Calculated properties

Within TASK, Hf-site In near the a-HfO2/a-InGa3Zn2O8 interface (a-HfO2 side, 5.7 Å from interface 1, site with 7 O nearest neighbors) (remark: one site in one model; shallow levels aren't counted) is found to have a stable defect charge at EF − EV = 0, with EV that of a-InGa3Zn2O8 of 1 e and a charge state of lowest formation energy at the conduction band minimum of amorphous InGa3Zn2O8 of -1 e.
N replacing O, plus added H, near the interface of an amorphous Al2O3 layer on amorphous InGa3Zn2O8 (z = 2.5 Å into amorphous InGa3Zn2O8, with z = 0 at interface 1) was studied in HSE06 (remark: one site in one model; shallow levels aren't counted; the passivant doesn't stay bonded at the defect; includes a wider rearrangement of the stack; a more oxidized form may be more stable), where its stable defect charge at EF − EV = 0, with EV that of a-InGa3Zn2O8 equals 6 e and its charge state of lowest formation energy at the conduction band minimum of amorphous InGa3Zn2O8 equals 0.00 e.